According to EAM (force field), Au3AgCu2 [P4/mmm] (remark: without LO-TO splitting) has a maximum zone-center phonon frequency (no LO-TO splitting) of 193 cm-1.
At the HSE06 level, CoPt2Cu [C2/m, #12] shows an atomic volume of 14 Å3/atom.
According to AM05, NiCu4 [I4/m, #87] ((001) biaxial strain, ε = +2.4%) has an electronic DOS in a window of about ±0.2 eV centered on the Fermi energy of 0.431 states/eV per atom, a strain energy per atom of 5.389 meV atom⁻¹ and a direction-averaged in-plane stress σip (positive for tension) of 3.020 GPa.
According to PBEsol+DMFT, MoPt3 [Pmmm, #47] has a calculated band gap Eg of 0.0 eV.